Calculated properties

At the SevenNet-0 (machine-learned potential) level, orthorhombic Pb2ZrTiO6 (Amm2) shows an atomic volume of 14.5 Å3/atom.
At the DFT (PBE) level, Hg4S3Te (I-42m) shows an atomic volume of 29.8 Å3/atom.
According to rVV10, h-BN (P63/mmc) (uniaxially strained by -1.6% along [1-100]) has a strain energy of 6.146 meV atom⁻¹ and an applied uniaxial stress (σ > 0 for tension) of -13.46 GPa.
According to DFT (PBEsol), MgZnO2 (R-3m) (+1% uniaxial strain along [11-20], other dimensions held) has a mean nearest-neighbor separation of 2.114 Å, a minimum first-shell distance around Zn of 2.133 Å and a longest Zn–X distance (X = first-shell neighbor) of 2.151 Å.